crystal; system; theory; remark; result
gaseous Si(NH2)(OMe); name: amido(methoxo)silicon; G0W0@ωB97X-D3(BJ)//ωB97X-D3(BJ); -; "binding energy of occupied level 7 (counted from the highest, with levels of like energy grouped) 17.1 eV; binding energy of occupied level 8 (counted from the highest, with levels of like energy grouped) 17.7 eV"
the aqueous oxidation of the Ge-Ge bond of Ge(OH)3-GeH3 (a cluster model of germanium) by H2O2 with HCl; 3 further explicit waters, etchant at 1 mol/L, its parts already together, a second alternative to the lowest path found, multistep oxidation; ωB97M-V/SMD//B3LYP-D4; "this method missed its lab check; rough, as a constrained structure stands in for a saddle; probably too high, as this functional overestimates saddles with a long O-O bond; ωB97M-V's barriers for Ge and SiGe are far above those from measured etch rates"; Gibbs energy barrier at 25 °C (largest rise from the reactants or any minimum reached first) 131.7 kJ/mol